Calculations on the band of the Hf-N stretch of N bonded to two C and Hf (mixed with the rock of CH3 bonded to N; symmetric N-C stretch of CH3 bonded to N; one mode per cell) at the reacting site after the step O-Hf(C5H5)(NMe2)2* → O-HfH(C5H5)(NMe2)* + MeN=CH2 (earlier: HfCp(NMe2)3 binds at O-H and loses NMe2 as HNMe2) on α-cristobalite SiO2(101) slab bearing 4.9 single silanols (≡Si-OH) per square nanometer of surface (cell area 1.6 nm²) with PBEsol (remark: not checked against measurements; the product may have lower forms; rough, from few k-points) yield an IR intensity per cell summed over both in-plane directions of 10 km/mol.
With r2SCAN, we obtain for interstitial Ni at the Ga core of the Lomer edge dislocation in GaAs [F-43m] (Burgers vector 1/2⟨110⟩, line along ⟨110⟩, glide plane (001), core structure: 5/7 ring, one defect per 16.0 Å of line) (remark: this method missed its lab check in Si; may be much too strong, as the cell's other dislocations add to the shear; includes the potential of a charged line, which depends on the cell; the crystal between the cell's cores is strongly sheared) an Eb to the dislocation (q = +1, Eb > 0 attractive) of 0.80 eV.
With r2SCAN, we obtain for a niobium–hydrogen defect pair (Nb_Zr–H_i) in monoclinic zirconia (q = 0) (remark: such values missed their lab check) an initial-state O 1s core-level shift (CLS) in binding energy vs. pristine bulk, mean over 3 atoms 3.0 Å from the defect centre of -0.01 eV, an O 1s initial-state CLS (binding-energy scale, perfect-crystal reference) of one atom at a distance of 3.6 Å from the defect centre of 0.00 eV and an O 1s initial-state CLS (binding-energy scale, perfect-crystal reference) of one atom at a distance of 4.4 Å from the defect centre of 0.10 eV.
Calculations on Nb-doped Rh Σ5 (210)[001] symmetric tilt grain boundary (fcc) (substituted for the most compressed Rh atom, one solute atom per 0.81 nm² of grain boundary) with r2SCAN (remark: this method missed its lab check) yield a ΔE_seg (bulk Rh substitutional reference, negative = exothermic segregation) of -0.10 eV.
Calculations on a Ga atom (bonded to 5 O; 3.89 Å from the defect) at interstitial H (charge +1; as a hydroxyl; nearest metals Ga at 2.4 Å, Zn at 2.4 Å, Ga at 2.9 Å, Zn at 3.0 Å and In at 3.3 Å) in amorphous In-Ga-Zn oxide (In:Ga:Zn = 2:1:2) with r2SCAN (remark: such values missed their lab check; a learned potential made the glass) yield a C_Q (e²qQ/h) of ⁷¹Ga of -17.9 MHz and an asymmetry parameter of the nuclear quadrupole interaction of 0.27.
With rev-vdW-DF2 + harmonic transition-state theory, we obtain for Cl out-diffusion at the Si/Ti-terminated Ti5Si3(0001) surface (chlorine at 2.1 atoms per nm², moving from its lowest energy minimum at depths of 2.15 to 4.3 Å to its lowest at depths up to 2.15 Å) (remark: not checked against measurements) a log₁₀ k (T = 200 °C, k in s⁻¹) of -21.9, a log₁₀ k (T = 300 °C, k in s⁻¹) of -15.8 and a log₁₀ k (T = 400 °C, k in s⁻¹) of -11.6.
With harmonic transition-state theory on rev-vdW-DF2, we obtain for the elementary step SiCl2F2* → SiCl2F* + F* on the Si-terminated ZrSi2(021) surface, axes c < a < b (remark: this method missed its lab check on barriers; DFT didn't follow the whole path) a log₁₀ of the forward rate constant kf (s⁻¹) at 200 °C of 6.2, a log₁₀ of the forward rate constant kf (s⁻¹) at 300 °C of 7.1, a log₁₀ of the forward rate constant kf (s⁻¹) at 400 °C of 7.8, a log10 kb (s⁻¹ per site, unit coverages) at 300 °C of -0.8 and a log10 of the fraction of gas-phase collisions with the surface that lead to reaction at 300 °C of -6.7.
With r2SCAN, we obtain for a Ga atom (bonded to 4 O; 3.50 Å from the defect) at an O vacancy (charge +2; the missing O was bonded to 1 In and 2 Zn; nearest metals Zn at 2.0 Å, In at 2.0 Å, Zn at 2.1 Å, Ga at 3.5 Å and In at 3.7 Å) in amorphous oxide with a metal composition of In:Ga:Zn = 1:2:1 (remark: not checked against measurements; a learned potential made the glass; includes a lasting rearrangement of the glass; without the cell's charged background, about 0.2 eV higher per unit of positive charge; with the core hole its sign may differ) an initial-state gallium 1s core-electron binding energy minus its mean value in the film without defects of 0.60 eV and a Ga 1s binding energy shift in the initial-state approximation, relative to the same atom without the defect of 0.11 eV.
Calculations on MoOF4 on CO/Mo(110) at a precoverage of 10.7 CO/nm² (surface cell area 1.12 nm²) with r2SCAN+rVV10//rev-vdW-DF2 (remark: the same calculation in rev-vdW-DF2 missed its lab check on clean surfaces; a ligand has nearly left the adsorbed molecule) yield an adsorption energy (negative values indicate binding) of -1.41 eV.
With r2SCAN+rVV10, we obtain for a surface Al atom (bonded to 3 N; 2.1 Å below the adsorbate-free surface's top heavy atom) beside intact adsorbed GaMe3 on AlN(0001), with three F for every four top Al atoms (coverage 1.00 per nm²) (remark: the slab has an unscreened polarization field; at best metastable, as a reacted form is lower; a bond of the surface opens) a smallest bond length d(Al–N) of 1.82 Å and a longest Al–N bond length of 1.83 Å.
With r2SCAN, we obtain for a carbon-on-oxygen substitution (C_O) in ferroelectric orthorhombic hafnium oxide (O site in a shell of 4 Hf, mean radius 2.18 Å, charge states -1 and -2 with net moments of 1 μB and 0 μB respectively) (remark: this method missed its lab check) a (-1/-2) defect level above the top of the valence band of 2.37 eV and a (-1/-2) defect level below the bottom of the conduction band of 2.57 eV.
With HSE06-D3(BJ)//r2SCAN+rVV10, we obtain for the etch step *Ta + *OH + HF(g) + HF(g) → *Ta-F + HF(g) + H2O(g) (HF turning OH into H2O, with a second HF as the proton's relay) on Ta2O5 (amorphous, OH surface density 4.7/nm²) (at a site with one Ta that starts bonded to O at 1.88, O at 1.89, O at 1.90, O at 1.91 and O at 2.05 Å, 1.27 nm² cell) (remark: one patch of a glass that a learned potential made; the surface is metastable, as it has a lower form) a theoretical initial thin-slab band gap including surface states of 4.80 eV, an E_HOMO (slab, before reaction, vs. vacuum) of -7.42 eV, a vacuum-referenced lowest unoccupied eigenvalue of the slab prior to the step of -2.62 eV, a theoretical gap between the highest occupied and lowest unoccupied levels of the thin slab at the TS, including surface states of 4.77 eV, a theoretical E_LUMO − E_HOMO of the reacted thin slab (surface states counted, any gas product removed) of 4.78 eV and a highest occupied eigenvalue of the reacted slab, referenced to the vacuum level, with no gas-phase products present of -7.83 eV.